1. m-hafnium(IV) oxide, Si-on-Hf substitution next to a C-on-O substitution (Si(Hf)–C(O)), charge -2, on the O site with 4 Hf at 2.14 to 2.25 Å, atom: C with 1 Si at 1.84 Å and 3 Hf at 2.24 to 2.30 Å, part of the defect: PBEsol ΔSCF on r²SCAN geometries (remark: such values missed their lab check) ΔE_B(C 1s) relative to C_i (q = +4) -10.93 eV
2. α-cristobalite SiO2(101) with 4.9 single silanols per nm², C atom (bonded to 3 C and Mg; one of 2 alike) of intact adsorbed Mg(EtCp)2, coverage 0.61 per nm²: r²SCAN ΔSCF on r²SCAN+rVV10 geometries (remark: not checked against measurements) core-level C 1s binding-energy shift (relative to C bonded to 3 C and Mg in gaseous Mg(EtCp)2) -0.97 eV, initial-state part of the C 1s shift (relative to C bonded to 3 C and Mg in gaseous Mg(EtCp)2) -0.39 eV, final-state (screening) part of the C 1s shift (relative to C bonded to 3 C and Mg in gaseous Mg(EtCp)2) -0.58 eV
3. bare amorphous InGaZnO4, C atom (bonded to 2 H, C and Zn) of intact adsorbed ZnEt2, coverage 0.86 per nm²: r²SCAN ΔSCF on r²SCAN+rVV10 geometries (remark: not checked against measurements; one small patch, and a learned potential made the glass; at best metastable, as a reacted form is lower) core-level C 1s binding-energy shift (relative to C bonded to 2 H, C and Zn in gaseous ZnEt2) -0.16 eV, initial-state part of the C 1s shift (relative to C bonded to 2 H, C and Zn in gaseous ZnEt2) 0.97 eV, final-state (screening) part of the C 1s shift (relative to C bonded to 2 H, C and Zn in gaseous ZnEt2) -1.13 eV
4. Si(100)-(2×1) with one OH and one H coadsorbed on each dimer in a non-alternating arrangement along the row, C atom (in C6H16HfN2; bonded to 2 H, N and C; one of 2 alike) of the adsorbed product of the step O-H* + O-Hf(NEtMe)3* → (O)2Hf(NEtMe)2* + HNEtMe (earlier: Hf(NEtMe)4 binds at O-H and loses NEtMe as HNEtMe), adsorbate coverage of 0.85 per nm²: r²SCAN ΔSCF on r²SCAN+rVV10 geometries (remark: not checked against measurements; the product may have lower forms) carbon 1s core-electron binding energy shift (ΔCEBE) from C bonded to 2 H, N and C in gaseous tetrakis(ethylmethylamino)hafnium -0.54 eV, initial-state part of the C 1s shift (relative to C bonded to 2 H, N and C in gaseous Hf(NEtMe)4) 0.46 eV, final-state (screening) part of the C 1s shift (relative to C bonded to 2 H, N and C in gaseous Hf(NEtMe)4) -1.00 eV
5. bare CoSi2(111), ending in a Si-Co-Si trilayer, C atom (bonded to 3 H and O) of intact adsorbed MeOH, coverage 0.91 per nm²: RPBE ΔSCF on r²SCAN+rVV10 geometries (remark: not checked against measurements) core-level C 1s binding-energy shift (relative to C bonded to 3 H and O in gaseous MeOH, after adding the adsorbate-free surface's work function) -0.71 eV
6. SiO2 on (11-20)-oriented SiC (4H polytype), C atom (bonded to 1 C at 1.47 Å and 3 Si at 1.79 to 1.82 Å; bonded to the added C; 7.3 Å into the 4H-SiC from the interface) at interstitial C (charge -2; 6.5 Å into the 4H-SiC from the interface) in a stack: HSE06 ΔSCF (remark: atoms' shifts narrowly missed their lab check; one small model of the interface) C 1s BE shift vs. the same atom without the defect -1.85 eV
7. am-Al2O3 with a surface OH concentration of 7.2 per nm², C atom (in a molecule with no bond to the surface; bonded to H and 2 C; one of 2 alike) of intact adsorbed thiophene, adsorbate coverage of 0.90 per nm²: PBEsol ΔSCF on r²SCAN+rVV10 geometries (remark: not checked against measurements; one small patch, and a learned potential made the glass; the surface is metastable, as it has a lower form; a bond of the surface opens) core-level C 1s binding-energy shift (relative to C bonded to H and 2 C in gaseous thiophene) -0.90 eV
8. hydroxylated m-ZrO2(-111) at a bridging OH coverage of 4.5 nm⁻², C atom (bonded to 3 H and N; one of 2 alike) of intact adsorbed SiMe3(NMe2), adsorbate coverage of 0.75 per nm²: PBEsol ΔSCF on r²SCAN+rVV10 geometries (remark: not checked against measurements; a bond of the surface opens) ΔBE(C 1s) vs. C bonded to 3 H and 1 N in Me3SiNMe2(g) -1.15 eV
9. fluorinated wurtzite ZnO(10-10), with 11.9 F per nm², C atom (in CHO2; bonded to H and 2 O) of reacted HCOOH (split into CHO2 (on Zn) and H (on O)), adsorbate coverage of 0.75 per nm²: r²SCAN ΔSCF on r²SCAN+rVV10 geometries (remark: not checked against measurements; the surface is metastable, as it has a lower form; other products may be lower; less sure, as electrons probably drifted into a level that the hole pulls down) C 1s binding energy shift vs. gaseous HCOOH (reference C bonded to H and 2 O) -0.50 eV, final-state (screening) part of the C 1s shift (relative to C bonded to H and 2 O in gaseous HCOOH) -1.96 eV
10. Mo(110)-(2×1)-O (θ = 1/2, 3-fold hollow sites), C atom (bonded to 3 F and C; one of 2 alike) of intact adsorbed hexafluoroacetylacetone (enol), adsorbate coverage of 0.89 per nm²: RPBE ΔSCF on r²SCAN+rVV10 geometries (remark: not checked against measurements; at best metastable, as a reacted form is lower) core-level C 1s binding-energy shift (relative to C bonded to 3 F and C in gaseous Hhfac, 1.34, 1.34, 1.34 and 1.52 Å from its heavy neighbours, after adding the adsorbate-free surface's work function) -2.35 eV
11. adsorbate-free Ir(111), C atom (bonded to H and 2 O) of intact adsorbed HCOOH, adsorbate coverage of 0.98 per nm²: RPBE ΔSCF on r²SCAN+rVV10 geometries (remark: not checked against measurements) C 1s CLS after adding the surface's pre-adsorption work function (ref. C bonded to H and 2 O in HCOOH gas) -2.77 eV
12. 2H-moly disulfide [#194], S vacancy next to a C-on-S substitution (V(S)–C(S)), 2H polytype, at the measured lattice, charge 0, atom: C with 3 Mo at 1.96 Å, part of the defect: r²SCAN ΔSCF (remark: such values missed their lab check) C 1s XPS chemical shift vs. C on the S site (q = -2) 1.76 eV, initial-state contribution to the C 1s core-level shift relative to substitutional C on the S site in charge state -2 1.42 eV, final-state component of the C 1s CLS (vs. C_S with q = -2) 0.34 eV
13. 1 ML H(fcc)/Ru(0001), C atom (in C10H31N5Ta, which has no bond to the surface; bonded to 3 H and N; one of 10 alike) of reacted Ta(NMe2)5 (turned into C10H31N5Ta (with H from the slab, with no bond to the surface)), adsorbate coverage of 0.99 per nm²: RPBE ΔSCF on r²SCAN+rVV10 geometries (remark: not checked against measurements; other products may be lower; the hole is probably overscreened in this small cell; a charge-transfer final state, so the main line may lie higher) C 1s photoemission binding-energy shift ΔE_b from the C site bonded to 3 H and N in the gas-phase PDMAT precursor, corrected by adding the surface's pre-adsorption work function 0.59 eV
14. pristine RuAl (110) facet, C atom (in C2H6Si; bonded to 3 H and Si; one of 2 alike) of reacted SiMe2Cl2 (split into C2H6Si (on Ru) and 2 × Cl (on Al and Ru)), adsorbate coverage of 1.00 per nm²: RPBE ΔSCF on r²SCAN+rVV10 geometries (remark: not checked against measurements; other products may be lower) core-level C 1s binding-energy shift (relative to C bonded to 3 H and Si in gaseous SiMe2Cl2, after adding the adsorbate-free surface's work function) -2.39 eV
15. adsorbate-free Rh(111), C atom (in C5H5Ru; bonded to H, 2 C and Ru; one of 5 alike) of the adsorbed product of the step RuCp2 → Ru(C5H5)* + C5H5*, adsorbate coverage of 1.01 per nm²: PBEsol ΔSCF on r²SCAN+rVV10 geometries (remark: not checked against measurements; the product may have lower forms) binding-energy shift ΔE_B of the C 1s level from that of C bound to H, 2 C and Ru in gaseous Cp2Ru after addition of the adsorbate-free surface's work function φ -0.35 eV
16. bare AlN(10-10), C atom (in C2H5O; bonded to 2 H, O and C) of reacted EtOH (split into C2H5O (on Al) and H (on N)), coverage 1.08 per nm²: PBEsol ΔSCF on r²SCAN+rVV10 geometries (remark: not checked against measurements; other products may be lower) core-level C 1s binding-energy shift (relative to C bonded to 2 H, O and C in gaseous EtOH) -1.47 eV